First-principles data

| Crystal | Symmetry | Theory | Average DOS within approximately ±0.4 eV of the Fermi level [states/eV per atom] |
|---|---|---|---|
| MoAs | P3m1 | optPBE-vdW | 0.511 |